First-principles data

At the r²SCAN level, Au₂Ga₂SeS₃ in C2 shows a maximum electronic contribution to the Pockels coefficient of 2.52 pm/V.

According to r²SCAN and r²SCAN+rVV10, Pb₃SnTe₄ in Pmn2₁ has a maximum electronic contribution to the Pockels coefficient of 3.89 pm/V.

According to r²SCAN, N₂H₉InP₂O₈ in Fdd2 has a maximum electronic contribution to the Pockels coefficient of 0.60 pm/V.

According to r²SCAN and r²SCAN+U, CaNiO₃ in P6₃mc has a maximum electronic contribution to the Pockels coefficient of 0.87 pm/V.

According to r²SCAN, Bi₃GaO₆ in Cmc2₁ has a maximum electronic contribution to the Pockels coefficient of 0.81 pm/V.

At the r²SCAN and r²SCAN+rVV10 level, Hf2Sb2S7 in Imm2 shows a maximum electronic contribution to the Pockels coefficient of 3.27 pm/V.

According to r²SCAN, Ta₂O₅ (tantalum pentoxide) in C2 has a maximum electronic contribution to the Pockels coefficient of 1.03 pm/V.

At the r²SCAN level, Pb₃TiO₆ in Cmc2₁ shows a maximum electronic contribution to the Pockels coefficient of 4.17 pm/V.